Simulation summary

The (001) facet of intermetallic Ru4Ni3 (C2/m) (15.2 Å thick film) was studied in HSE06 hybrid DFT, where its electronic DOS in a window of about ±0.2 eV centered on the Fermi energy equals 0.691 states/eV per atom.
Within HISS, the (0001) facet of intermetallic ScTi3In3 (P6_3/m) (9.4 Å thick film) is found to have an electronic DOS in a window of about ±0.2 eV centered on the Fermi energy of 0.471 states/eV per atom.
The (001) facet of intermetallic Sr2Au (Pnnm) (9.0 Å thick film) was studied in r2SCAN+SOC, where its electronic DOS in a window of about ±0.2 eV centered on the Fermi energy equals 0.628 states/eV per atom.
Within r2SCAN meta-GGA, zinc at the platinum position (5-fold site) in CaPt2GaSi (calcium platinum gallium silicide) (Cmme) (site fraction 1/12) is found to have an average bond length at the dopant site (5 nearest neighbors) of 2.552 angstrom and a change in cell volume per atom of -0.070 %.